Computed values

Q: What does DFT-PBEsol give for Fe3Rh3Si2Ge in #174 (remark: doubtful: the cell and its end members may not have kept one structure)?
A: The energy of mixing ΔE_mix (reference states: FeRhGe and FeRhSi, both in space group P-62m) is -11.77 meV/atom.